Calculated properties

Cd-doped cubic BN (F-43m) with 6.25% of the B sites substituted (5.3×10²¹ cm⁻³), periodic dopants in charge state q = 0, undoped lattice parameters from r2SCAN, w/o SOC | HSE06 on r2SCAN geometries (remark: not checked against measurements; its carriers are neither clearly free nor bound; the valence band edge is ill-defined) | calculated mean energy of the lowest minority-spin impurity band in the gap (above the valence band edge): 0.38 eV | calculated bottom of the lowest minority-spin impurity band in the gap (above the valence band edge): 0.14 eV | calculated top of the lowest minority-spin impurity band in the gap (above the valence band edge): 1.21 eV | filling of the lowest minority-spin impurity band in the gap: 96 % | share on Cd of the lowest minority-spin impurity band in the gap: 24 % | share on Cd's neighbors of the lowest minority-spin impurity band in the gap: 48 %